β-Si3N4(0001) surface bearing 6.0 NH2 and 6.0 NH per nm², with adsorbed MoF6, undissociated, 0.67 molecules/nm² | rev-vdW-DF2//r2SCAN+rVV10 (remark: not checked against measurements; the gap nearly closes, so it's sensitive to the cell and method; at best metastable, as a reacted form is lower in r2SCAN+rVV10) | ΔE_ads (negative means binding) -0.80 eV
SiCl(CH3)3 adsorbate on Co(0001) | r2SCAN+rVV10//rev-vdW-DF2 (remark: the same calculation in rev-vdW-DF2 missed its lab check) | binding energy to the surface (negative if bound) -0.66 eV | formation energy ΔEf with respect to gaseous CH4, SiH4, HCl and H2 -1.00 eV
Br(ads) on Mo(110) predosed with I to 6.2 atoms per nm², 1.12 nm² of surface per periodic cell | rev-vdW-DF2 (remark: this method missed its lab check on clean surfaces) | binding energy to the surface (negative if bound) -3.44 eV | adsorption energy relative to that on the clean surface (positive = destabilized) 0.61 eV
atomic H adsorbed on fluorinated rutile GeO2(110), with 5.6 terminal F and 5.6 bridging F per nm², coverage 0.93 per nm² | r2SCAN+rVV10 (remark: not checked against measurements; a self-trapped state could be lower; the gap nearly closes, so it's sensitive to the cell and method; depends on the slab's thickness) | ΔE_ads (negative means binding) -1.92 eV | adsorption energy E_ads, with ½ E(H2) as the adsorbate reference 0.41 eV
GaMe3 adsorbed on hydroxylated wurtzite ZnO(0001), with 5.6 bridging OH per nm², undissociated, 0.92 molecules/nm² | HSE06-D3//r2SCAN+rVV10 (remark: not checked against measurements; the slab has an unscreened polarization field; at best metastable, as a reacted form is lower in r2SCAN+rVV10; a bond of the surface opens) | ΔE_ads (negative means binding) -1.79 eV
(3-dimethylaminopropyl)dimethylindium adsorbed on amorphous InGaZnO4 with 6.9 OH per nm², undissociated, 0.86 molecules/nm² | rev-vdW-DF2//r2SCAN+rVV10 (remark: not checked against measurements; partly dissociated, with a bond stretched by over 18%; one small patch, and a learned potential made the glass; the surface is metastable, as it has a lower form; a bond of the surface opens) | ΔE_ads (negative means binding) -0.97 eV
SiMe3(NMe2) adsorbed on Si(111), with one H on each top Si atom, undissociated, 0.87 molecules/nm² | rev-vdW-DF2//r2SCAN+rVV10 (remark: not checked against measurements) | ΔE_ads (negative means binding) -0.41 eV
atomic O adsorbed on bare amorphous HfO2, coverage 0.84 per nm² | RPBE-D3//r2SCAN+rVV10 (remark: not checked against measurements; one small patch, and a learned potential made the glass) | ΔE_ads (negative means binding) -2.53 eV | adsorption energy E_ads, with ½ E(O2) as the adsorbate reference 0.37 eV
adsorbed TiCl4 on a fluorinated monoclinic ZrO2 (-111) surface carrying 18.0 F atoms per nm², undissociated, 0.75 molecules/nm² | RPBE-D3//r2SCAN+rVV10 (remark: not checked against measurements; partly dissociated, with a bond stretched by over 18%; the surface is metastable, as it has a lower form; a bond of the surface opens) | ΔE_ads (negative means binding) -0.39 eV
HNMe2 adsorbed on Ir(111), with a quarter layer of O in fcc hollows (2×2), coverage 0.98 per nm², intact | vdW-DF2 (remark: not checked against measurements) | ΔE_ads (negative means binding) -1.22 eV
OH/α-Al2O3(0001) adsorption system, fluorinated surface with 15.3 bridging fluorine atoms/nm², undissociated, 0.73 molecules/nm² | r2SCAN+rVV10 (remark: not checked against measurements) | ΔE_ads (negative means binding) -0.15 eV
B2H6/AlN(0001) with NH2 and NH3 on the top-layer Al atoms in a 3:1 ratio, undissociated, 1.00 molecules/nm² | RPBE-D3//r2SCAN+rVV10 (remark: not checked against measurements; the slab has an unscreened polarization field) | ΔE_ads (negative means binding) -0.28 eV
adsorbed CH3OH on silicon-terminated MoSi2(10-11) (hexagonal polymorph) | optB88-vdW//rev-vdW-DF2 (remark: the same calculation in rev-vdW-DF2 missed its lab check) | binding energy to the surface (negative if bound) -0.63 eV | formation energy referenced to gas-phase CH4, H2O and H2 0.52 eV
PhSH adsorbed on Ru(0001), with a full layer of H in fcc hollows, undissociated, 0.99 molecules/nm² | r2SCAN+rVV10 (remark: not checked against measurements) | ΔE_ads (negative means binding) -0.77 eV
aniline adsorbed on a free monolayer of WS2, undissociated, 0.72 molecules/nm² | RPBE-D3//r2SCAN+rVV10 (remark: not checked against measurements) | ΔE_ads (negative means binding) -0.69 eV
(2,4-dimethylpentadienyl)(ethylcyclopentadienyl)ruthenium adsorbed on amorphous Si2N2O with 1.7 NH2, 3.4 OH and 3.4 NH per nm², undissociated, 0.85 molecules/nm² | HSE06-D3//r2SCAN+rVV10 (remark: not checked against measurements; one small patch, and a learned potential made the glass; the surface is metastable, as it has a lower form) | ΔE_ads (negative means binding) -1.06 eV